Calculated properties

- Ce2Ni2Sn (No. 71), (010) surface, slab thickness = 8.6 Å: PBEsol mean nearest-neighbour (NN) spacing 2.574 Å, slab thickness between the outermost nuclei 7.182 Å, minimum distance between any two atoms 2.274 Å
- Ba2PrSbO6 (No. 148), (10-10) surface, slab thickness = 3.5 Å: PBEsol mean nearest-neighbour (NN) spacing 2.072 Å, slab thickness between the outermost nuclei 3.390 Å, minimum distance between any two atoms 1.911 Å
- PtCu2Al (C2/m), (010) surface, 8.3 Å film: r²SCAN mean nearest-neighbour (NN) spacing 2.487 Å, slab thickness between the outermost nuclei 6.876 Å, minimum distance between any two atoms 2.434 Å
- TaMo2Si6 (No. 12), (110) surface, slab thickness = 8.5 Å: r²SCAN mean nearest-neighbour (NN) spacing 2.515 Å, slab thickness between the outermost nuclei 7.940 Å, minimum distance between any two atoms 2.427 Å
- Be3ZnCd2Se3Te3 (No. 157), (10-10) surface, slab thickness = 12.2 Å: PBEsol mean nearest-neighbour (NN) spacing 2.335 Å, slab thickness between the outermost nuclei 10.47 Å, minimum distance between any two atoms 2.137 Å
- HfSi2C3 (No. 44), (100) surface, slab thickness = 8.0 Å: HSE06 mean nearest-neighbour (NN) spacing 1.894 Å, slab thickness between the outermost nuclei 6.828 Å, minimum distance between any two atoms 1.803 Å
- Co3Cu (No. 123), (110) surface, slab thickness = 8.7 Å: PBEsol mean nearest-neighbour (NN) spacing 2.400 Å, slab thickness between the outermost nuclei 7.006 Å, minimum distance between any two atoms 2.351 Å
- Y4RuCu2Zn (No. 166), (11-20) surface, slab thickness = 12.2 Å: r²SCAN mean nearest-neighbour (NN) spacing 2.857 Å, slab thickness between the outermost nuclei 10.04 Å, minimum distance between any two atoms 2.716 Å
- Y5Ru4Ni (No. 123), (110) surface, slab thickness = 4.8 Å: r²SCAN mean nearest-neighbour (NN) spacing 2.658 Å, slab thickness between the outermost nuclei 3.824 Å, minimum distance between any two atoms 2.489 Å
- MgTiZn (No. 129), (100) surface, slab thickness = 7.9 Å: r²SCAN mean nearest-neighbour (NN) spacing 2.731 Å, slab thickness between the outermost nuclei 6.584 Å, minimum distance between any two atoms 2.649 Å
- Hf3TaMn4 (No. 123), (110) surface, slab thickness = 10.9 Å: PBEsol mean nearest-neighbour (NN) spacing 2.607 Å, slab thickness between the outermost nuclei 9.001 Å, minimum distance between any two atoms 2.514 Å
- Sr2BeP2 (No. 36), (100) surface, slab thickness = 5.9 Å: r²SCAN mean nearest-neighbour (NN) spacing 2.394 Å, slab thickness between the outermost nuclei 4.438 Å, minimum distance between any two atoms 1.918 Å